First-principles data

## a-SiO2 surface at a coverage of 4.1 OH/nm², band of the Si-O stretch of O bonded to Hf and Si (mixed with the C-C stretch of CH3 bonded to C; the higher in wavenumber of 2 such; one mode per cell) at the reacting site before the step (O)2Hf(NEtMe)2* + H2O → (O)2Hf(NEtMe)(OH)* + HNEtMe (earlier: Hf(NEtMe)4 binds at O-H and loses NEtMe as HNEtMe, then the grafted group loses NEtMe as HNEtMe to another O-H), A_cell = 1.5 nm²
rev-vdW-DF2 results
remark: such values missed their lab check in r2SCAN+rVV10; one small patch, and a learned potential made the glass
harmonic frequency ω: 1038 cm-1